Simulation summary

compound, case, functional, remark, result
amorphous InGaZnO4 of low density (5.53 g/cm³), "In atom (neighbours O at 2.09, 2.10, 2.10, 2.12 and 2.15 Å; nearest metal Zn at 3.19 Å; 2.67 Å from the defect) at interstitial H (charge +1; as a hydroxyl; nearest metals Ga at 2.5 Å, In at 2.7 Å, In at 2.7 Å, In at 2.8 Å and Zn at 3.1 Å)", LAK ΔSCF on r²SCAN geometries, "not checked against measurements; a learned potential made the glass; without the cell's charged background, about 0.2 eV higher per unit of positive charge", In 3d binding energy relative to the average for indium in the defect-free film 0.11 eV
the reaction SiCl3CH2CHCH2* → SiCl2CH2CHCH2* + Cl* on Si-terminated NiSi2(111), -, optB88-vdW//rev-vdW-DF2, the same calculation in rev-vdW-DF2 missed its lab check, barrier height from the adsorbed reactant to the transition state 1.00 eV; transition-state energy referenced to the vapor-phase reactant -0.26 eV